Calculated properties

With LDA, we obtain for orthorhombic CO₂ (space group Pnma, orthorhombic) (under 2 GPa pressure) a lowest optical phonon at the zone centre (negative if imaginary) of 88.48 cm⁻¹. Calculations on trigonal BaMoPO₆ (space group P312, trigonal) with PET-OMat-S (machine-learned potential) yield a lowest optical phonon at the zone centre (negative if imaginary) of 94.29 cm⁻¹. With PBEsol, we obtain for double perovskite Ba₂CdWO₆ a lowest optical phonon at the zone centre (negative if imaginary) of -105.8 cm⁻¹, a mean electronic relative permittivity of 4.855, a long-wavelength refractive index (mean over directions) of 2.203 and a birefringence (extraordinary less ordinary index) of 0.000. Calculations on tetragonal MgSc₂Fe (space group P4/mmm, tetragonal) (+2% (001) biaxial strain) with HSE12 yield a lowest optical phonon at the zone centre (negative if imaginary) of 167.4 cm⁻¹.